compound; case; theory; result
2×1-reconstructed clean Si(001); reaction SiH2Cl2(g) → SiHCl2* + H* (dissociative adsorption) at facing atoms of two dimer rows (bare Si and bare Si), 2.36 nm² supercell; r2SCAN+rVV10; "change in activation energy on including ZPE, with the adsorbed state as the initial state -0.01 eV; zero-point vibrational contribution to the energy of the activated complex, relative to the separated reactants -0.01 eV; zero-point vibrational energy (ZPVE) correction to the adsorption energy of the reactant before it reacts 0.01 eV"
(101)-oriented α-cristobalite SiO₂ with 4.9 single surface silanol groups per square nanometer; etch step (*O)3Si(CF3) + HF(g) → (*O)3SiF + CHF3(g) (HF replacing CF3), cell area 1.63 nm²; r2SCAN+rVV10; "ΔE_ZPE, adsorbed reactant to TS -0.09 eV; zero-point energy difference, transition state minus isolated reactants 0.00 eV; zero-point vibrational energy (ZPVE) correction to the pre-reaction adsorption energy 0.09 eV; ZPE correction to the reaction energy (separated reactants → separated products) 0.13 eV"